According to r2SCAN-D4//ωB97X-D3(BJ), the gas-phase ion-pair formation e⁻ + WCl5(OEt) → WCl4(OEt)⁺ + Cl⁻ + e⁻ (remark: not checked against measurements) has a thermodynamic threshold energy at 0 K of 6.71 eV. At the ωB97M-V//ωB97X-D3(BJ) level, the gas-phase dissociative ionization e⁻ + Si(OMe)3(OiPr) → Si(OMe)2(OiPr)⁺ + OCH3 + 2 e⁻ (remark: not checked against measurements) shows a thermodynamic threshold energy at 0 K of 11.15 eV. At the CCSD(T)//ωB97X-D3(BJ) level, dissociative electron capture by gaseous RhHF₂ to give RhF₂⁻ and atomic hydrogen (remark: not checked against measurements) shows a thermodynamic threshold energy at 0 K of -0.55 eV. According to B2GP-PLYP-D3(BJ)//ωB97X-D3(BJ), the loss of I⁻ from NbI₄ on gas-phase electron attachment to leave neutral NbI₃ (remark: not checked against measurements) has a thermodynamic threshold energy at 0 K of 0.22 eV. According to CCSD(T)//ωB97X-D3(BJ), formation of C3H5⁻ (allyl anion) and neutral Rh by DEA to gaseous Rh(allyl) (remark: not checked against measurements; some of this molecule's thresholds have a large triples correction; a ground state's spin is unsure; an atom's spin-orbit lowering may be too small) has a thermodynamic threshold energy at 0 K of 2.79 eV. According to ωB97M-V//ωB97X-D3(BJ), the gas-phase EI fragmentation pathway MoBr₂ + e⁻ → MoBr + Br⁺ + 2e⁻ (remark: not checked against measurements) has a thermodynamic threshold energy at 0 K of 14.93 eV. At the ωB97M-V//ωB97X-D3(BJ) level, the gas-phase dissociative ionization e⁻ + HfCp2Me2 → HfCpMe2 + Cp⁺ + 2 e⁻ (remark: not checked against measurements) shows a thermodynamic threshold energy at 0 K of 12.85 eV. According to ωB97M-V//ωB97X-D3(BJ), the gas-phase dissociative electron attachment e⁻ + Rh(MeCp)(CO)2 → Rh(CO)2⁻ + MeCp (remark: not checked against measurements) has a thermodynamic threshold energy at 0 K of 1.88 eV. According to PBE0-D3(BJ)//ωB97X-D3(BJ), the gas-phase ion-pair formation e⁻ + ZrCp(NMe2)3 → Zr(NMe2)3⁺ + Cp⁻ + e⁻ (remark: not checked against measurements) has a thermodynamic threshold energy at 0 K of 7.42 eV. According to CCSD(T)//ωB97X-D3(BJ), the gas-phase dissociative electron attachment e⁻ + AlEt → Al + C2H5⁻ (remark: not checked against measurements) has a thermodynamic threshold energy at 0 K of 2.99 eV. At the r2SCAN-D4//ωB97X-D3(BJ) level, the gas-phase dissociative ionization e⁻ + Fe(CO)3(SMe2) → Fe(CO)3 + Me2S⁺ + 2 e⁻ (remark: not checked against measurements; a ground state's spin is unsure) shows a thermodynamic threshold energy at 0 K of 9.78 eV. At the B2GP-PLYP-D3(BJ)//ωB97X-D3(BJ) level, the gas-phase dissociative electron attachment e⁻ + Y(NH2)3 → Y(NH2)2 + NH2⁻ (remark: not checked against measurements) shows a thermodynamic threshold energy at 0 K of 3.48 eV. At the ωB97M-V//ωB97X-D3(BJ) level, the gas-phase dissociative electron attachment e⁻ + SiEt(OMe) → SiEt + OCH3⁻ (remark: not checked against measurements) shows a thermodynamic threshold energy at 0 K of 3.25 eV. According to B2GP-PLYP-D3(BJ)//ωB97X-D3(BJ), the gas-phase DI channel e⁻ + SO₂Br → 2e⁻ + SO₂⁺ + Br (remark: not checked against measurements) has a thermodynamic threshold energy at 0 K of 12.21 eV. At the CCSD(T)//ωB97X-D3(BJ) level, the gas-phase dissociative ionization e⁻ + MgHEt → MgEt + H⁺ + 2 e⁻ (remark: not checked against measurements) shows a thermodynamic threshold energy at 0 K of 16.55 eV. At the r2SCAN-D4//ωB97X-D3(BJ) level, the gas-phase dissociative ionization e⁻ + TiCl(NH2) → Ti(NH2) + Cl⁺ + 2 e⁻ (remark: not checked against measurements) shows a thermodynamic threshold energy at 0 K of 18.12 eV. At the PBE0-D3(BJ)//ωB97X-D3(BJ) level, the gas-phase dissociative ionization e⁻ + TaCl4(OMe) → TaCl4⁺ + OCH3 + 2 e⁻ (remark: not checked against measurements) shows a thermodynamic threshold energy at 0 K of 11.05 eV. According to PBE0-D3(BJ)//ωB97X-D3(BJ), the gas-phase dissociative electron attachment e⁻ + CHFI2 → CHI2⁻ + F (remark: not checked against measurements) has a thermodynamic threshold energy at 0 K of 2.54 eV. According to B2GP-PLYP-D3(BJ)//ωB97X-D3(BJ), the gas-phase dissociative electron attachment e⁻ + MoCl2(NH2) → MoCl2⁻ + NH2 (remark: not checked against measurements) has a thermodynamic threshold energy at 0 K of 1.34 eV. At the B2GP-PLYP-D3(BJ)//ωB97X-D3(BJ) level, the gas-phase EI fragmentation pathway ZrCl₃ + e⁻ → ZrCl₂ + Cl⁺ + 2e⁻ (remark: not checked against measurements) shows a thermodynamic threshold energy at 0 K of 18.17 eV. According to r2SCAN-D4//ωB97X-D3(BJ), the gas-phase dissociative ionization e⁻ + Ga(OMe)3 → Ga(OMe)2⁺ + OCH3 + 2 e⁻ (remark: not checked against measurements) has a thermodynamic threshold energy at 0 K of 10.92 eV. At the PBE0-D3(BJ)//ωB97X-D3(BJ) level, the gas-phase DI channel e⁻ + ZrOI₂ → 2e⁻ + ZrI₂⁺ + O (remark: not checked against measurements) shows a thermodynamic threshold energy at 0 K of 14.39 eV. According to ωB97M-V//ωB97X-D3(BJ), the gas-phase EI fragmentation pathway AsS₂ + e⁻ → AsS + S⁺ + 2e⁻ (remark: not checked against measurements) has a thermodynamic threshold energy at 0 K of 12.90 eV. At the B2GP-PLYP-D3(BJ)//ωB97X-D3(BJ) level, the gas-phase dissociative electron attachment e⁻ + SiH3(OAc) → SiH2(OAc) + H⁻ (remark: not checked against measurements) shows a thermodynamic threshold energy at 0 K of 3.38 eV. According to PBE0-D3(BJ)//ωB97X-D3(BJ), the gas-phase dissociative ionization e⁻ + Mo(NtBu)2Me2 → Mo(NtBu)Me2 + NtBu⁺ (rearranged) + 2 e⁻ (remark: not checked against measurements; the double hybrid and the other functionals disagree) has a thermodynamic threshold energy at 0 K of 10.87 eV. According to r2SCAN-D4//ωB97X-D3(BJ), the gas-phase DEA pathway from C₂H₃Cl to H plus a CHClCH⁻ ion consisting of weakly bound subunits (parent molecule: chloroethylene) (remark: not checked against measurements) has a thermodynamic threshold energy at 0 K of 1.68 eV. At the r2SCAN-D4//ωB97X-D3(BJ) level, the gas-phase dissociative electron attachment e⁻ + Ti(iPr)(OMe)3 → Ti(iPr)(OMe)2⁻ + OCH3 (remark: not checked against measurements; a ground state's spin is unsure) shows a thermodynamic threshold energy at 0 K of 4.32 eV. At the CCSD(T)//ωB97X-D3(BJ) level, the gas-phase dissociative electron attachment e⁻ + MoMeF2 → MoF2⁻ + CH3 (remark: not checked against measurements; a ground state's spin is unsure) shows a thermodynamic threshold energy at 0 K of 1.18 eV. At the PBE0-D3(BJ)//ωB97X-D3(BJ) level, the gas-phase ion-pair formation e⁻ + ZnMe(OtBu) → ZnMe⁻ + OtBu⁺ (rearranged) + e⁻ (remark: not checked against measurements) shows a thermodynamic threshold energy at 0 K of 8.80 eV. According to PBE0-D3(BJ)//ωB97X-D3(BJ), the gas-phase EI fragmentation pathway ZrH₂F₂ + e⁻ → ZrH₂F + F⁺ + 2e⁻ (remark: not checked against measurements) has a thermodynamic threshold energy at 0 K of 24.20 eV. According to ωB97M-V//ωB97X-D3(BJ), the gas-phase DI process e⁻ + W(CO)₅(N₂) → 2e⁻ + W(CO)₅⁺ + N₂ (remark: not checked against measurements; far from the other functionals) has a thermodynamic threshold energy at 0 K of 8.86 eV. At the r2SCAN-D4//ωB97X-D3(BJ) level, the H⁻ + ZrCl₃⁺ ion-pair channel of gas-phase ZrHCl₃ under electron impact (remark: not checked against measurements) shows a thermodynamic threshold energy at 0 K of 9.94 eV.